Simulation summary

At the PBEsol on r2SCAN geometries level, Os migration by the vacancy mechanism in NiAl in Pm-3m (on Ni's site, paired with a vacancy of Ni) (remark: not checked against measurements; activation energies built on it missed their lab check) shows a 3D migration barrier of 3.74 eV and a highest saddle-point energy for solute jumps, relative to the most stable solute–vacancy pair of 3.74 eV. At the r²SCAN level, polar o-HfO₂ with 6.25% of the cations replaced by La and 1.56% of the O sites left vacant as compensation (coherent with the (111) plane of the polar phase at +2% biaxial strain, in its own most stable orientation, one SQS supercell (Hf₃₀La₂O₆₃)) (remark: not checked against measurements) shows an energy difference from the polar Pca2_1 film, E − E_film(Pca2_1) of 0.0 meV per formula unit.